Simulation summary

With PBE+D3(BJ), we obtain for ZnSnO2 (zinc tin oxide) in Imma, no. 74 a lowest optical phonon at the zone centre (negative if imaginary) of -101.2 cm⁻¹.
Calculations on KAuH2O2 in Pm with SevenNet-0 (machine-learned potential) yield a lowest optical phonon at the zone centre (negative if imaginary) of 43.82 cm⁻¹.
Calculations on EuAlGe in P-6m2 with DFT-r2SCAN yield a lowest optical phonon at the zone centre (negative if imaginary) of 64.58 cm⁻¹.
With SevenNet-0 (machine-learned potential), we obtain for the Rh-Ag-Cu-In compound RhAgCuIn in Pmmm, no. 47 a lowest optical phonon at the zone centre (negative if imaginary) of 88.27 cm⁻¹.
With PET-OMAD-S (machine-learned potential), we obtain for Ti4NbN5 (titanium niobium nitride) in C2/m, no. 12 a lowest optical phonon at the zone centre (negative if imaginary) of 100.2 cm⁻¹.
With DFT-PBEsol, we obtain for alpha-cristobalite germanium dioxide (under biaxial strain of +2.4% in the (001) plane, other dimensions fixed) a lowest optical phonon at the zone centre (negative if imaginary) of 64.93 cm⁻¹.
With DFT-PBE, we obtain for As2 In6 P3 Sb1 in P31m, no. 157 (biaxially strained by -1% in the (0001) plane) a lowest optical phonon at the zone centre (negative if imaginary) of 42.40 cm⁻¹.
With DFT-PBEsol, we obtain for Cs4SeS4 in P-43m (+1.5% biaxial strain in the (111) plane) a lowest optical phonon at the zone centre (negative if imaginary) of 25.88 cm⁻¹, a mean electronic relative permittivity of 4.343 and a long-wavelength refractive index (mean over directions) of 2.084.
With DFT-PBE, we obtain for ordered Mg0.5Zn0.5Se in R-3m, no. 166 a lowest optical phonon at the zone centre (negative if imaginary) of 38.46 cm⁻¹.
With DFT-r2SCAN, we obtain for rock-salt lanthanum antimonide in Fm-3m, no. 225 (biaxially strained by +1.5% in the (001) plane) a lowest optical phonon at the zone centre (negative if imaginary) of 104.0 cm⁻¹.
Calculations on full-Heusler Co2VSi (with the lattice vectors of Co2FeSi) with RPBE yield a lowest optical phonon at the zone centre (negative if imaginary) of 238.6 cm⁻¹.
Calculations on CrMoO6 (chromium molybdenum oxide) in P4mm, no. 99 with DFT-PBEsol yield a lowest optical phonon at the zone centre (negative if imaginary) of -575.0 cm⁻¹.
With MACE-MPA-0+D3(BJ) (machine-learned potential), we obtain for LuYAl2O6 in P-3m1 a lowest optical phonon at the zone centre (negative if imaginary) of 97.33 cm⁻¹.
Calculations on SnZrO3 (tin zirconium oxide) in R3m, no. 160 (biaxially strained by +0.5% in the (0001) plane) with DFT-r2SCAN yield a lowest optical phonon at the zone centre (negative if imaginary) of 148.7 cm⁻¹, a mean electronic relative permittivity of 5.339, a long-wavelength refractive index (mean over directions) of 2.311 and a birefringence (extraordinary less ordinary index) of -0.111.
Calculations on the Co-Pd-Ni compound Co3PdNi2 in P3m1, no. 156 with MACE-MPA-0 (machine-learned potential) yield a lowest optical phonon at the zone centre (negative if imaginary) of 72.96 cm⁻¹.
With SevenNet-l3i5 (machine-learned potential), we obtain for Bh CoPt in P-6m2, no. 187 a lowest optical phonon at the zone centre (negative if imaginary) of 95.77 cm⁻¹.